Calculated properties

* alpha-quartz SiO2 (P3_221, trigonal), N at the O position complexed with the Li interstitial, charge -1, spin 1/2, about C1 symmetry: DD-PBE0 on HSE06 geometries (remark: this charge is never the stable one) total lithium spin population 0.00 electrons, total nitrogen spin population 0.00 electrons, total oxygen spin population 0.44 electrons, total silicon spin population 0.56 electrons